According to transition-state theory on rev-vdW-DF2//r2SCAN+rVV10, the reaction [C4H9S]* + Ti(NMe2)4 → NMe2* + [C4H9S]Ti(NMe2)3 (Ti(NMe2)4 = tetrakis(dimethylamido)titanium) at a full inhibitor layer of butanethiol (bound by BuSH → C4H9S* + ½ H2; 5.7 per nm²), less one molecule per cell, on bare Ru(0001) (1.57 nm² cell, gas at 10 Pa) (remark: not checked against measurements; from a constrained structure, not a true saddle; with estimated vibrations) has a log10 k_fwd (k_fwd in s⁻¹, adsorbed reactant) at 250 °C of -33.3.
According to transition-state theory on HSE06-D3(BJ)//r2SCAN+rVV10, the reaction N-H* + Ru(tmm)(CO)3 → N-Ru(CO)3(tmm·H)* (Ru(tmm)(CO)3 = tricarbonyl(trimethylenemethane)ruthenium) at a full inhibitor layer of HCOOH (bound by HCOOH + NH2* → CHO2* + NH3; 4.3 per nm²), less one molecule per cell, on amorphous Si3N4 with 4.3 NH2 and 4.3 NH per nm² (1.16 nm² cell, gas at 10 Pa) (remark: not checked against measurements; from a constrained structure, not a true saddle; its edge-sharing tetrahedra may be unusually reactive; one patch of a glass that a learned potential made; the slab has a lower form; the true top may be higher; with estimated vibrations) has a log10 k_fwd (k_fwd in s⁻¹, adsorbed reactant) at 250 °C of -0.4.
According to transition-state theory on HSE06-D3(BJ)//r2SCAN+rVV10, the reaction O-[C3H9Si]* + Ru(EtCp)2 → O-Ru(EtCp)* + [C3H9Si]EtCp (Ru(EtCp)2 = bis(ethylcyclopentadienyl)ruthenium) at a full inhibitor layer of (dimethylamino)trimethylsilane (bound by SiMe3(NMe2) + H* → SiC3H9* + C2H7N; 2.8 per nm²) on amorphous SiO2 with 4.1 OH per nm² (1.45 nm² cell, gas at 10 Pa) (remark: not checked against measurements; from a constrained structure, not a true saddle; one patch of a glass that a learned potential made; the slab has a lower form; with estimated vibrations) has a log10 k_fwd (k_fwd in s⁻¹, adsorbed reactant) at 250 °C of -38.6.
At the transition-state theory on ωB97M-V//r2SCAN+rVV10 level, the reaction O-[C5H13O2Si]* + MoO2Cl2 → O-MoOCl2(O[C5H13O2Si])* at a full inhibitor layer of trimethoxy(propyl)silane (bound by Si(nPr)(OMe)3 + H* → SiC5H13O2* + CH4O; 2.3 per nm²) on hydroxylated monoclinic ZrO2(-111), with 4.5 bridging OH per nm² (1.33 nm² cell, gas at 10 Pa) (remark: not checked against measurements; from a constrained structure, not a true saddle; the true top may be higher; with estimated vibrations) shows a log10 k_fwd (k_fwd in s⁻¹, adsorbed reactant) at 400 °C of 5.8.
At the transition-state theory on HSE06-D3(BJ)//r2SCAN+rVV10 level, the reaction O-H* + Ru(tmm)(CO)3 → O-Ru(CO)3(tmm·H)* (Ru(tmm)(CO)3 = tricarbonyl(trimethylenemethane)ruthenium) at a full inhibitor layer of acetylacetone (enol) (bound by Hacac + OH* → C5H7O2* + H2O; 3.3 per nm²), less one molecule per cell, on amorphous HfO2 with 6.7 OH per nm² (1.19 nm² cell, gas at 10 Pa) (remark: not checked against measurements; a higher saddle may lie on the way; an unconfirmed saddle; one patch of a glass that a learned potential made; with estimated vibrations) shows a log10 k_fwd (k_fwd in s⁻¹, adsorbed reactant) at 250 °C of -7.3.
At the transition-state theory on optB88-vdW//r2SCAN+rVV10 level, the reaction O-H* + WF6 → O-WF5* + HF at a full inhibitor layer of aniline (bound by aniline + OH* → C6H6N* + H2O; 4.5 per nm²), less one molecule per cell, on a-Al2O3 (7.2 OH/nm²) (A = 1.11 nm², P = 10 Pa) (remark: not checked against measurements; from a constrained structure, not a true saddle; one patch of a glass that a learned potential made; the slab has a lower form; the true top may be higher; with estimated vibrations) shows a log10 k_fwd (k_fwd in s⁻¹, adsorbed reactant) at 400 °C of 0.4.
At the transition-state theory on optB88-vdW//r2SCAN+rVV10 level, the reaction aniline → NHPh* + H* (by N-H scission) on model native oxide of W: a-WO3, 4.1 OH nm⁻² (A = 1.46 nm², P = 10 Pa) (remark: r2SCAN+rVV10 missed its lab check on sticking probabilities; one patch of a glass that a learned potential made; with estimated vibrations) shows a log10 k_fwd (k_fwd in s⁻¹, adsorbed reactant) at 250 °C of -3.5.
At the transition-state theory on optB88-vdW//r2SCAN+rVV10 level, the reaction Hf(MeCp)2Me(OMe) → Hf(MeCp)2(OMe)* + Me* (Hf(MeCp)2Me(OMe) = methoxo(methyl)bis(methylcyclopentadienyl)hafnium) at a full inhibitor layer of acetylacetone (enol) (bound by Hacac → C5H7O2* + ½ H2; 2.7 per nm²) on bare W(110) (1.48 nm² cell, gas at 10 Pa) (remark: not checked against measurements; a higher saddle may lie on the way; from a constrained structure, not a true saddle; the inhibitors move aside, over an unknown barrier; with estimated vibrations) shows a log10 k_fwd (k_fwd in s⁻¹, adsorbed reactant) at 250 °C of -16.0.
According to transition-state theory on rev-vdW-DF2//r2SCAN+rVV10, the reaction Si(nBu)(OH)3 → Si(nBu)(OH)2* + OH* (Si(nBu)(OH)3 = butyltrihydroxysilane) on clean (110) facet of Mo (A = 1.12 nm², P = 10 Pa) (remark: this method missed its lab check on sticking probabilities) has a log10 k_fwd (k_fwd in s⁻¹, adsorbed reactant) at 250 °C of 11.6.
According to transition-state theory on rev-vdW-DF2//r2SCAN+rVV10, the reaction HfCpCl3 → Hf(C5H5)Cl2* + Cl* (HfCpCl3 = trichloro(cyclopentadienyl)hafnium) on a-TiO2 (4.1 OH/nm²) (A = 1.46 nm², P = 10 Pa) (remark: this method missed its lab check on sticking probabilities; one patch of a glass that a learned potential made; the saddle may be that of another motion) has a log10 k_fwd (k_fwd in s⁻¹, adsorbed reactant) at 250 °C of 9.2.
According to transition-state theory on optB88-vdW//r2SCAN+rVV10, the reaction Ru(EtCp)(dmpd) → Ru(EtCp)* + dmpd* (Ru(EtCp)(dmpd) = (2,4-dimethylpentadienyl)(ethylcyclopentadienyl)ruthenium) at a full inhibitor layer of acetic acid (bound by AcOH → C2H3O2* + ½ H2; 5.6 per nm²) on bare TiN(100) (1.78 nm² cell, gas at 10 Pa) (remark: not checked against measurements; from a constrained structure, not a true saddle; its electronic state is in doubt; with estimated vibrations) has a log10 k_fwd (k_fwd in s⁻¹, adsorbed reactant) at 250 °C of -54.3.